First-principles data

According to PBEsol on HSE06 geometries, an O vacancy (charge -1; spin moment 1 μB; 0.6 Å into the amorphous SiO2 from the interface; nearest its centre are Si at 1.4 Å, Hf at 1.9 Å and O at 2.1 Å) in a stack of amorphous SiO2 with a monoclinic HfO2(001) overlayer (remark: atoms' shifts narrowly missed their lab check; one small model of the interface) has a defect-induced O 1s core-level binding energy shift (initial-state approximation, single atom at 2.9 Å from the defect centre, lower-valued of 2 groups there) of -0.34 eV, an initial-state ΔBE(O 1s) due to the defect (single atom, higher ΔBE of 2 site types 2.9 Å from defect center) of 0.97 eV, an initial-state Si 2p XPS shift produced by the defect at a single atomic site 3.2 Å from its center of 0.22 eV, an initial-state Si 2p XPS shift produced by the defect at a single atomic site 3.3 Å from its center of -0.27 eV, an initial-state O 1s XPS shift produced by the defect at a single atomic site 3.7 Å from its center of -0.05 eV and an initial-state Hf 4f XPS shift produced by the defect at a single atomic site 3.7 Å from its center of -0.40 eV.
At the LDA level, an antiparallel bilayer of GaSe-type AlS on PtS2 in AbC CbbC stacking (sites lettered from the bottom, anions in capitals, strained to a common lattice) (remark: not checked against measurements) shows an energy relative to AbC AccA stacking of 68.85 meV per unit cell, an interlayer spacing d (between the facing atomic planes) of 3.677 Å and an electrostatic potential offset between vacuum plateaus (top minus bottom) of 73.8 mV.
According to ωB97M-V/SMD//B3LYP-D4, the fourth intermediate in the aqueous cleavage of the Si-N bond of Si(NH2)F2-N(SiH3)2 (a cluster model of silicon nitride) by HF2⁻ with NH4⁺ (3 further explicit waters, etchant at 1 mol/L, its parts already together, associative path; at this point: adduct) has a WBI(Si–N_leaving) of 0.43, a central Si atomic charge (IAO) of 1.95 e and an intrinsic atomic orbital (IAO) charge of the departing nitrogen of -1.10 e.
According to PBEsol on r2SCAN geometries, Si-for-Ru substitution in amorphous Ru80P20 (mean of the per-site values) (remark: the same calculation in r2SCAN missed its lab check; a learned potential made the glass; sites were chosen for an easy hop of the host's atom) has a relative activation energy for vacancy hopping vs Ru (barrier difference less binding) of -0.53 eV.
According to HSE06 on r2SCAN geometries, an O atom (bonded to 2 In and 2 Ga; 3.30 Å from the defect) at interstitial H (charge +1; as a hydroxyl; nearest metals Ga at 2.3 Å, Ga at 2.5 Å, In at 2.7 Å, In at 2.8 Å and Ga at 3.3 Å) in amorphous In-Ga oxide (In:Ga = 1:1) (remark: such values missed their lab check; a learned potential made the glass; includes a lasting rearrangement of the glass) has a ¹⁷O quadrupolar coupling constant C_Q of 2.97 MHz.
At the HSE06 ΔSCF level, a Si atom (bonded to 3 O at 1.66 to 1.69 Å and 1 Hf at 2.75 Å; 1.5 Å from the defect's centre; 0.9 Å into the amorphous SiO2 from the SiO2/HfO2 interface nearest the channel's upper face) at an O vacancy (charge 0; 0.5 Å into the amorphous SiO2 from the SiO2/HfO2 interface nearest the channel's upper face) in a stack of HfO2/SiO2 bilayer on (001) silicon (remark: atoms' shifts narrowly missed their lab check; one small model of the interface; the frozen core made Si's shifts 12% too large in test molecules; includes this model's interface dipole) shows a Si 2p binding energy minus its mean over interior atoms of the silicon without the defect of 1.63 eV.
According to r2SCAN, diffusion of the interstitial B along the coincidence interface of Al3Sc(111) with O-terminated α-quartz SiO2(0001) (matched at 3:4 surface cells, rotated by 30°, SiO2 strained by 1.7% and 1.7%) (remark: this method missed its lab check; an idealized interface; some host atoms leave their sites in the lowest form; may depend on the cell's width; depends on the coverage, as the displaced atoms near their own image; a lower structure may exist) has a [10-1] migration barrier of 1.67 eV, a [-12-1] migration barrier of 1.67 eV, a lowest activation energy for migration along the boundary minus that in the bulk of -0.06 eV and a migration barrier in the easiest direction minus the bulk's, plus the segregation energy of -2.05 eV.
According to HSE06 on r2SCAN+rVV10 geometries, TiO2 (α-PbO2 prototype, 16 f.u.) with 1 Ga-for-Ti and 1 V-for-Ti substitutions (relaxed to zero stress, lowest-energy configuration sampled, SG C2) (remark: not checked against measurements; the α-PbO2-type cell's phonons weren't tested) has a theoretical band gap E_g of 3.6 eV.
At the r2SCAN level, the nearest metal to an H on metal at an O vacancy holding one H (charge +1) in a-InGaZnO (In:Ga:Zn = 10:1:1) (remark: such values missed their lab check; a learned potential made the glass; some sites aren't minima in HSE06) shows a mean absolute ⁷¹Ga quadrupolar coupling constant C_Q over 6 sites where that atom is Ga of 12.4 MHz, a ⁷¹Ga QCC magnitude (C_Q), min. of 6 sites where the metal is Ga of 6.7 MHz, an absolute ⁷¹Ga C_Q (highest of 6 sites where that metal is Ga) of 18.9 MHz and a std. dev. (1σ) of abs(C_Q) for ⁷¹Ga over 6 sites where the atom is Ga of 5.1 MHz.
At the rev-vdW-DF2 level, the reaction Cu(P(CH3)3)(acac)* → Cu(P(CH3)3)* + acac* on Al-terminated θ-CuAl2(001) precovered with 10.9 Al per nm² (1.83 nm² cell, acac: acetylacetonate) (remark: this method missed its lab check on clean surfaces' barriers; the surface itself rearranges; an adsorbed state may be short-lived; it may split as it lands; the saddle has no imaginary mode on a rigid slab; an earlier saddle may be higher) shows a transition-state energy relative to the adsorbed reactant of 0.01 eV.
According to optB88-vdW on rev-vdW-DF2 geometries, an ordered monolayer of the carboxylic acid C12H25NO2 (R-COOH → RCOO* + ½ H2, R = 11-aminoundecyl) on bare Cu(100) (remark: not checked against measurements; a small difference, which magnifies errors) has a differential reaction energy per molecule from 3.94 to 4.51 molecules/nm² (negative = favorable) of -2.3 eV and a differential reaction energy per molecule from 4.51 to 5.26 molecules/nm² (negative = favorable) of -2.8 eV.
According to r2SCAN+rVV10, Ce-alloyed polar Pca2₁ HfO2 with Ce on 12.5% of cation sites (ε = 0% (biaxial), (001) film, Hf28Ce4O64 SQS supercell, uniform P reversal, spacer and polar layers trading places) (remark: not checked against measurements) has an energy barrier for polarization reversal of 62.6 meV per formula unit, a ΔE(reversed − initial), same dopant site occupancy of 6.4 meV per formula unit and a spontaneous polarization P_s (half the switched charge along c) of 48.7 μC/cm².
At the r2SCAN+rVV10 level, an O atom (bonded to C, and to Al of the surface; O-C 1.21 Å, O-surface Al 1.87 Å; one of 2 alike) of intact adsorbed W(CO)6 on bare AlN(10-10) (coverage 1.08 per nm²) (remark: at best metastable, as a reacted form is lower; a bond of the surface opens) shows a height above the topmost non-hydrogen atom of the adsorbate-free surface of 1.9 Å.
According to PBEsol on r2SCAN geometries, Sb on Ti's site in amorphous Ti38B25N37 (mean over sites) (remark: not checked against measurements; a learned potential made the glass) has a substitutional formation energy referenced to bulk Sb and bulk Ti of 5.07 eV.
At the PBEsol level, randomly distributed Co_Al substitutional defects in cobalt aluminide (CoAl) (No. 221) (defect concentration 6% on the Al sublattice, 2.8 per 100 sites overall, FM starting configuration) shows a density of states at the Fermi level of 0.58 states/(eV atom).
According to r2SCAN, interstitial H in amorphous In-Sn-Zn oxide (In:Sn:Zn = 1:1:1) (150-atom sample no. 3, Fermi level at the conduction band minimum, against ½H2) (remark: a learned potential made the glass; not checked against measurements; the trap may ionise in a larger cell; includes a lasting rearrangement of the glass) has a formation energy E_f at the most favorable site for OH with two neighboring trapped electrons at charge -1 of -0.09 eV.
According to LDA, a superlattice of alternating (110) layers of perovskite SrTiO3 and SrZrO3 (3/1 periodicity in cation planes, mechanically free, P21 space group, pseudocubic axes chosen so that a ≤ b) (remark: not checked against measurements; the cell is polar, so this may be a frozen ferroelectric's response; omits the quantum motion that keeps real SrTiO3 non-polar) has a polarization P from ionic displacements and formal charges of 12.5 μC/cm².
According to ωB97M-V//ωB97X-D3(BJ), the gas-phase protolysis HfCl4 + CH3C(O)OH → Hf(CH3C(O)O)Cl3 + HCl (remark: this method missed its lab check on activation energies) has an enthalpy of activation at 298 K (singlet pathway, from separated reactants) of -13.1 kJ mol⁻¹.
According to optB88-vdW on rev-vdW-DF2 geometries, an ordered monolayer of the phosphonic acid C18H39O3P (R-PO(OH)2 → RPO3* + H2, R = octadecyl) on Rh(111) (clean surface) (4.02 molecules per square nanometre, with 1 in the computational cell) (remark: this kind of calculation missed its lab check; such changes were mostly too negative; noisy by about 0.05 eV) has a work function change upon coating of -1.05 eV.
According to r2SCAN+rVV10//rev-vdW-DF2, CHN(CH)CH2CHN* → CHN(CH)CHCHN* + H* on Co/Si-terminated CoSi2(110) (remark: the same calculation in rev-vdW-DF2 missed its lab check) has a transition-state energy relative to the adsorbed reactant of 0.98 eV.
According to LC-ωPBE-D3(BJ)/SMD//B3LYP-D4 with no outer waters, the aqueous conversion of [Ga(C6H19N4)(OH)(H2O)2]³⁺ (octahedral, singlet, ligand bound by 3 amine N, protonated at amine N) to [Ga(C6H19N4)(OH)(H2O)]³⁺ (trigonal bipyramidal, singlet, ligand bound by 3 amine N, protonated at amine N) (balanced by liquid water; ligand, in any protonation state: triethylenetetramine) (remark: not checked against measurements) has a standard Gibbs free energy change at 25 °C of 8.1 kJ mol⁻¹.
According to LDA, HfO2:(Ca,Ta) in the polar Pca2₁ phase, on 3.12% and 6.25% of cation sites respectively (zero stress, single Hf29Ta2CaO64 SQS cell, homogeneous polarization switching with polar and spacer layers interchanged) (remark: not checked against measurements) has a ΔE(reversed − initial), same dopant site occupancy of 0.1 meV per formula unit and a spontaneous polarization P_s (half the switched charge along c) of 56.9 μC/cm².
According to HSE06, a P_Si substitution at a Si dangling bond backed by two C and one N, near the interface of nitridated SiO2 on 4H-SiC(11-20) (interface 2, depth 0.7 Å on the 4H-SiC side) (remark: one site in one model; this method missed its lab check) has a Fermi contact term of the P-31 hyperfine interaction on the highest-spin-density atom, charge state +1 of 1171.2 MHz.
According to RPBE on rescaled r2SCAN geometries, a free-standing 0.44 nm diameter [10-10] nanowire of Ta2N (P-3m1) (6 atoms per repeat, as Ta4N2, 300 K, current along the wire) (remark: not checked against measurements; functionals differ widely on its moments; very sensitive to the Fermi level; another spin state competes) has a ballistic conductance at -0.2 eV relative to the Fermi level of 2.86 G₀, a ballistic conductance at -0.1 eV relative to the Fermi level of 1.83 G₀, a ballistic conductance at +0.1 eV relative to the Fermi level of 1.90 G₀ and a ballistic conductance at +0.2 eV relative to the Fermi level of 2.10 G₀.